DFT results

1. BAsSe4 (I-4): r²SCAN+rVV10 elastic tensor component C16 -1.1 GPa
2. Al3RhYLa2Si2 (Amm2, No. 38): DFT-r2SCAN elastic tensor component C44 41.5 GPa, elastic tensor component C55 84.2 GPa, elastic tensor component C66 83.7 GPa
3. RuFe2Ba3O9 (P-3m1, No. 164): r²SCAN+U elastic tensor component C11 259 GPa, elastic tensor component C12 97.1 GPa, elastic tensor component C13 74.4 GPa, elastic tensor component C33 271 GPa, elastic tensor component C44 58.8 GPa, elastic tensor component C14 27.0 GPa
4. Ga2ZnSeS3 (P1, No. 1): DFT-r2SCAN elastic tensor component C11 72.9 GPa, elastic tensor component C12 34.8 GPa, elastic tensor component C13 38.8 GPa, elastic tensor component C22 72.5 GPa, elastic tensor component C23 38.6 GPa, elastic tensor component C33 78.8 GPa